r2SCAN+U, with Gd³⁺ and U = 5 eV gives Ba3La2Gd2O9 (space group R3) (U: 5, valence: 3) an E_g (r2SCAN+U, 4f electrons included) of 3.64 eV.
r2SCAN+U, with Pr³⁺ and U = 5 eV gives Pr₄Zn₂P₂O₅ (space group R3̄m, rhombohedral) (U: 5, valence: 3) an E_g (r2SCAN+U, 4f electrons included) of 1.31 eV.
r2SCAN+U, with Gd³⁺ and U = 5 eV gives Gd₃O₄I (space group I4̄m2, tetragonal) (U: 5, valence: 3) an E_g (r2SCAN+U, 4f electrons included) of 2.93 eV.